First-principles data

TcCl₃ (R3̄c) by r2SCAN meta-GGA => net spin moment 0.00 Bohr magnetons per atom
Rh₂EuLa₂Te₂ (R3̄m) by DFT (PBE) => largest local moment 6.80 μB, magnetisation μ0M 0.39 T, abs((N_↑ − N_↓)/(N_↑ + N_↓)) at EF 83 %, E(lowest non-FM order) − E(FM) 1 meV per magnetic atom
MoSrO₃ (P1̄) by r²SCAN+U => current spin polarization P (maximized over direction) 0.0 %, largest altermagnetic band splitting 0.00 eV, average altermagnetic (AM) splitting of opposite-spin bands 0.000 eV
elpasolite YbKCs₂F₆ by HSE06 hybrid DFT => calculated energy gap 6.80 eV
NiB₂O₄ (C2/c) by PBE+U => calculated energy gap 3.71 eV
TaIrSi (F-43m) by r2SCAN meta-GGA => ΔHf -0.83 eV per atom
NaAuTe (Pmma) by rev-vdW-DF2 => theoretical density 6.48 g cm⁻³
TmCsS₂ (R3̄m) by r²SCAN+rVV10 => theoretical density 5.48 g cm⁻³, energy relative to competing phases -94 meV per atom
Pt₄LaSi₂ (P4₂/mnm) by DFT (PBE) => theoretical density 13.35 g cm⁻³, energy relative to competing phases 72 meV per atom, cohesive energy (E_coh) 5.99 eV per atom, N(EF) 0.54 per eV per atom
TcCuAc₂O₆ (P2₁/c), transition: Néel by r²SCAN linear response => linear-response Curie–Weiss temperature ΘCW -506 K, spin-wave bandwidth (linear response) 399 meV, magnon velocity vm calculated by the linear-response method 61.9 km s⁻¹
In₂CaN₂ (R3̄m) by r2SCAN meta-GGA => calculated energy gap 0.00 eV
hexagonal GeSb4Te7 (P-3m1) by r²SCAN+rVV10 => theoretical density 6.35 g cm⁻³, energy relative to competing phases 2 meV per atom, cohesive energy (E_coh) 2.85 eV per atom; vs measured: density 6.503 g/cm³ (trigonal, calculated from lattice parameters)